| compound | space group | system | method | remark | result |
|---|---|---|---|---|---|
| rhombohedral Ag6Cu | R-3, No. 148 | (11-20) slab, 7.5 Å film | DFT (PBEsol) | doubtful | electronic DOS in a window of about ±0.2 eV centered on the Fermi energy 0.274 states/eV per atom |
| ZrTa4C5 | I4/mmm | - | optPBE-vdW | doubtful: it includes the strain energy of another functional's geometry | heat of formation -0.74 eV per atom |
| La3PdGe3 | Imm2 | (100) surface, 10.6 Å film | HSE06 hybrid DFT | doubtful: it includes the strain energy of another functional's geometry | surface energy 0.97 J m⁻² |
| tetragonal ordered SrMo0.5W0.5O4 | I-4m2, No. 119 | - | HSE06+BSE | - | exciton binding energy (lowest direct state) 2.337 eV; first bright exciton energy E_X 3.742 eV; n(589 nm) with excitonic effects 1.841 |
| orthorhombic TiTa4NbC6 | Pmm2, No. 25 | point defect Sn_{Nb}, 1 in 4 | optB88-vdW | doubtful: it includes the strain energy of another functional's geometry | ΔE_sub 6.39 eV |
| hexagonal CsBr | P63/mmc, No. 194 | (11-20) slab, 12.4 Å film | DFT (PBEsol) | - | surface energy 0.17 J m⁻² |
| NiCu2Al2 | - | (0001) film, about 10 Å thick (on the ordered crystal's own axes), with Mg for the outermost Al | DFT-LDA | - | net magnetization 0.00 μB/atom |
| tetragonal BaCaZn | I4mm, No. 107 | (100) slab, 13.5 Å film | DFT (PBEsol) | - | vacuum work function 2.80 eV |